First-principles data

a-InGaZnO$_{4}$ cooled at a rate of 270 × 10¹² K/s, O atom (bonded to 1 In and 3 Zn; 2.57 Å from the defect) at an O vacancy (charge 0; the missing O was bonded to 2 In and 1 Zn; nearest metals Zn at 1.7 Å, In at 1.9 Å, In at 2.4 Å, Zn at 2.9 Å and Zn at 3.1 Å)
functional: DFT (r2SCAN)
remark: not checked against measurements; a learned potential made the glass; with the core hole its sign may differ
initial-state O 1s binding-energy shift (relative to its element's mean in the defect-free film): 0.43 eV
initial-state O 1s binding-energy shift (relative to the same atom without the defect): 0.47 eV